Simulation summary

We ran transition-state theory on ωB97M-V//r²SCAN+rVV10 on the reaction O-VO(OiPr)2* + H → O-VO(OiPr)(OCMe2)* + H2 (hydrogen abstraction by a radical; following O-H* + VO(OiPr)3 → O-VO(OiPr)2* + iPrOH; the grafted V is bonded to one O of the surface) on hydroxylated α-cristobalite SiO2(101) with 4.9 single silanols per nm² (surface supercell of 1.63 nm²) (remark: not checked against measurements) and found that its lg(r/s⁻¹) per free surface site, gas → TS, 1 Torr, 100 °C is 2.9, its lg(r/s⁻¹) per free surface site, gas → TS, 1 Torr, 200 °C is 3.4, its lg(r/s⁻¹) per free surface site, gas → TS, 1 Torr, 300 °C is 3.8 and its lg(r/s⁻¹) per free surface site, gas → TS, 1 Torr, 400 °C is 4.1.